Calculated properties

WC (P-6m2), bound F–vacancy pair, with the vacancy on the W site, / DFT-r2SCAN (remark: not checked against measurements) / base-10 logarithm of the number of vacancies per host atom needed to bind half of the fluorine atoms at 100 °C: -47.4 / base-10 logarithm of the number of vacancies per host atom needed to bind half of the fluorine atoms at 400 °C: -26.7 / base-10 logarithm of the number of vacancies per host atom needed to bind half of the fluorine atoms at 800 °C: -17.2
Ta2C (P-3m1), F trapped at a vacancy of C / RPBE on rescaled r²SCAN geometries (remark: not checked against measurements) / base-10 logarithm of the number of vacancies per host atom needed to bind half of the fluorine atoms at 100 °C: -16.0 / base-10 logarithm of the number of vacancies per host atom needed to bind half of the fluorine atoms at 400 °C: -9.4 / base-10 logarithm of the number of vacancies per host atom needed to bind half of the fluorine atoms at 800 °C: -6.3
ZrB2 (P6/mmm), bound F–vacancy pair, with the vacancy on the Zr site, / r²SCAN+rVV10 on rescaled r²SCAN geometries (remark: not checked against measurements) / base-10 logarithm of the number of vacancies per host atom needed to bind half of the fluorine atoms at 100 °C: -43.6 / base-10 logarithm of the number of vacancies per host atom needed to bind half of the fluorine atoms at 400 °C: -24.8 / base-10 logarithm of the number of vacancies per host atom needed to bind half of the fluorine atoms at 800 °C: -16.2